First-principles data

Zr<sub>6</sub>CuSn<sub>2</sub> (P-62m, no. 189) by DFT-r2SCAN => DOS at the Fermi level 0.86 per eV per atom
Rb<sub>2</sub>PaI<sub>5</sub>Cl (I4mm, no. 107) by r2SCAN+rVV10 => average Bader charge of Rb 0.88 e, average Bader charge of Pa 2.16 e, average Bader charge of I -0.64 e, average Bader charge of Cl -0.70 e
Ag<sub>4</sub>Br<sub>3</sub>Cl (Pmmn, no. 59) by r2SCAN+rVV10 => electron effective mass 0.26 m_0
nickel disulfide (P2<sub>1</sub>/c, no. 14) by r2SCAN+rVV10 => reflectance (λ = 450 nm) 34 %, reflectance (λ = 550 nm) 35 %, reflectance (λ = 633 nm) 36 %, reflectance (λ = 650 nm) 36 %
RbLi(BH4)2 (Cmc21) by DFT-r2SCAN => average Bader charge of Rb 0.87 e, average Bader charge of Li 0.91 e, average Bader charge of B 1.78 e, average Bader charge of H -0.67 e
MgFeRh (P4/nmm, no. 129) by DFT-r2SCAN => average volume per atom 15 A^3/atom
V2MoCr (P4/mmm) by DFT-r2SCAN => ħω_p (intraband, unscreened) 5.55 eV, minimum Drude plasma frequency over polarization directions 4.04 eV, lowest plasmon energy ħω_pl 11.06 eV, solar absorptivity of the opaque material 37 %, daylight transmission at 10 nm thickness 11 %, width of the energy range where the principal components of Re ε differ in sign 0.00 eV
TlMgPuBr<sub>6</sub> (P-31c, no. 163) by r2SCAN+U => first-neighbor distance r(Mg–Br) 2.69 angstrom, first-neighbor distance r(Pu–Br) 2.89 angstrom, first-neighbor distance r(Tl–Br) 3.33 angstrom